Computed values

With DFT (PBEsol), we obtain for a (111)-oriented film of La-Mg compound La₃Mg (about 9 Å thick, with platinum in place of the outermost lanthanum) an average nearest-neighbor distance ⟨dNN⟩ of 2.766 angstrom, a vertical distance between the top and bottom atoms of 5.338 angstrom and a dNN between a substituted site and the rest of the film of 2.522 angstrom. Calculations on ordered Zr₀.₂₅Ti₀.₇₅O₂ in No. 8 with DFT (PBE) yield a unit-cell edge length a of 12.54 angstrom, a unit cell dimension b of 3.823 angstrom and a cell parameter along the c axis of 6.743 angstrom. With DFT (PBEsol), we obtain for Li2Ga2TeSe3 in Fmm2 (remark: doubtful) an orientationally averaged effective hole mass (harmonic average) of 0.857 m_0. Calculations on GaAlP2 in R3m with DFT (PBE) yield a volume of 21 Å3/atom. With DFT (PBE), we obtain for neutral Hf_{Ba} (site 1 of 2) in barium hafnium tin oxide (Ba₃Hf₂SnO₉) in No. 164 (30-site supercell) a mean outward relaxation of the nearest neighbours around the defect of 0.001 angstrom and a maximum host-atom displacement of 1.442 angstrom. With MS2, we obtain for In substituting for Ge (4-fold site) in a sheet of Ge2PbC3 (under +1.2% of biaxial strain in its plane, 25% In) (remark: doubtful) a WF of 4.0 eV. Calculations on L12 PdPt₃ with DFT (LDA) yield a volume of 15 Å3/atom. Calculations on a nanosheet of ZnPS₃ in No. 12 (1-layer) with PBE+D3(BJ) yield an electron affinity (EA) of 3.7 eV.